{"formula": "thallium nickelate(001) slab", "sg": "No. 62", "case": "film thickness 5.2 Å", "xc": "r2SCAN", "magnetic moment [Bohr magnetons per atom]": 0.20}